DFT results

At the HSEsol level, RhIr2 in P-3m1, No. 164 shows a computed band gap of 0.00 eV.

According to rev-vdW-DF2, the (110) facet of AlMoWTi in F-43m, No. 216 (4.4 Å slab) (remark: doubtful: it includes the strain energy of another functional's geometry) has a surface energy of 2.32 J/m2.

According to HSE06, Ga6PAs5 in C2, No. 5 has a volume of 22.5 Å³/atom.

According to r2SCAN+SOC, Ta3WC3 in R3m (remark: doubtful: it includes the strain energy of another functional's geometry) has a formation energy of -0.45 eV/atom.

According to r2SCAN+D3(BJ), a neutral O-site vacancy (V_{O}) (site 2 of 7) in Na2S2O7 (sodium pyrosulfate) in P-1, No. 2 (supercell size: 44 atoms, reference: pure elements) has a formation energy of 2.71 eV.

At the HSE06 level, Sn2Ge3C in Imm2, No. 44 shows a density of states within about 0.2 eV of the Fermi level of 0.086 states/eV per atom.

At the r2SCAN+D3(BJ) level, V substituting for Zr in ZrTeSe4 in P2/m (1 in 4) shows a lattice constant a of 6.102 Å, a lattice constant b of 3.807 Å, a lattice constant c of 6.776 Å, a mean distance from the doped site to its 6 nearest neighbours of 2.564 Å and a change in volume per atom of -2.223 %.

At the HSE06 level, the (010) surface of La3AuAg3 in Imm2 (9.4 Å film) shows a density of states within about 0.2 eV of the Fermi level of 0.786 states/eV per atom.

According to HSE06, the (100) facet of Cu2GeSe3 (copper germanium selenide) in Cmc21, No. 36 (17.5 Å slab) has a mean distance to the nearest neighbour of 2.367 Å, a distance between the film's outermost nuclei of 15.86 Å and a shortest distance between two atoms of 2.321 Å.

At the PBEsol level, In substituting for Ge (next to 1 Ge and 4 Rh) in Y2IrRh3Ge4 in C222 (1 in 12) shows a substitution energy of 1.38 eV.

According to PBEsol, In-site Zr (Zr_{In}) in InSb (indium antimonide) (1/16 substitution) (remark: doubtful) has a substitution energy of 0.85 eV.

According to PBEsol+U, CdCu2Nd2 in Cmmm, No. 65 has a density of states within about 0.2 eV of the Fermi level of 0.925 states/eV per atom, a spin polarisation near the Fermi level of 28.29 % and a largest spin moment on one atom of 2.967 μB.

According to r2SCAN, InAuCd in F-43m, No. 216 has a density of states within about 0.4 eV of the Fermi level of 0.333 states/eV per atom.

According to r2SCAN, LaCu2GaSn in P4/nmm has a lattice constant a of 4.400 Å, a lattice constant c of 10.25 Å, a density of 7.606 g/cm³, a mean distance to the nearest neighbour of 2.693 Å and a shortest distance between two atoms of 2.486 Å.

According to rev-vdW-DF2, ordered GaSe0.125S0.875 in Cm, No. 8 has a density of 4.022 g/cm³, a mean distance to the nearest neighbour of 2.358 Å, a lattice constant a of 31.87 Å, a lattice constant b of 3.626 Å, a lattice constant c of 6.276 Å and a β of the conventional cell of 101.4 °.

According to vdW-DF3-opt2, the (110) facet of CrMo3 in P4/mmm, No. 123 (4.3 Å slab) has a work function of 4.75 eV.

At the r2SCAN level, ScLuCF2 in C2/m, No. 12 shows a mean electron effective mass of 0.63 m_e.

At the HISS level, the (101) facet of Pb2AlTi5 in I4/mcm, No. 140 (9.3 Å slab) shows a computed band gap of 0.00 eV.

According to HSE06+D3(BJ), a freestanding sheet of Nb2Se3 in P3m1, No. 156 (N = 2 layers) has a density of states within about 0.2 eV of the Fermi level of 0.362 states/eV per atom.

According to r2SCAN, the (100) surface of Pb2SSe in Fmmm (10.6 Å film) has an electron affinity of 4.23 eV.

At the HSE06 level, a neutral C interstitial (C_{i}) in W2Si in I4/mcm, No. 140 (Si-rich limit, 24-atom supercell) (remark: doubtful: it includes the strain energy of another functional's geometry) shows a formation energy of 2.90 eV.

At the v2-sregTM level, Co5Ga in C2/m shows a net magnetic moment of 1.31 μB/atom.

At the PBEsol level, the (010) facet of Ga4Ir2Sr3 in C2/m, No. 12 (6.7 Å slab) shows a surface energy of 0.97 J/m2.

According to PET-OMAD-S (machine-learned potential), Pb substituting for Al in AlBiS2 in C2/m (1 in 8) has a substitution energy of 3.13 eV.

At the PBEsol level, a neutral Ge-on-As antisite in La2Ni2GeAs in P-6m2 (24-atom cell, from the pure elements) shows a formation energy of 1.15 eV.

According to HSE06, Au-site Zn (Zn_{Au}) in Sn3Cu4Au in Pmm2, No. 25 (1/4 substitution) has a density of states within about 0.4 eV of the Fermi level of 0.309 states/eV per atom.

At the HSE06 level, a neutral Sb-on-Al antisite (next to 1 P and 3 Sb) in Al5P2Sb3 in Imm2 (30-atom cell) shows a computed widest gap near the Fermi level of 0.385 eV and a computed gap between filled and empty levels of 0.385 eV.

According to PBEsol, Nb-site Ta (Ta_{Nb}) (site 1 of 3) in RuNb5 in C2/m, No. 12 (1/20 substitution) has a lattice constant a of 4.560 Å, a lattice constant b of 13.69 Å, a lattice constant c of 3.213 Å, a mean distance from the doped site to its 8 nearest neighbours of 2.781 Å and a change in volume per atom of 0.003 %.

At the r2SCAN+SOC level, a neutral Sc-on-Ir antisite (Sc_{Ir}) in CuIrSc2 in Fm-3m, No. 225 (supercell size: 32 atoms, reference: pure elements) shows a formation energy of 3.52 eV.

At the r2SCAN+rVV10 level, the (010) facet of FeSeS in P21/c, No. 14 (5.5 Å slab) shows an ionization energy of 5.25 eV.

According to r2SCAN, Ni-site Co (Co_{Ni}) (8-fold site) in Ni3IrHf2Si4 in P-4m2, No. 115 (1/12 substitution) has a density of states within about 0.4 eV of the Fermi level of 0.298 states/eV per atom.

According to BEEF-vdW, the (11-20) facet of BiSn3Cu2Au2 in P3m1, No. 156 (10.7 Å slab) has a density of states within about 0.2 eV of the Fermi level of 0.484 states/eV per atom.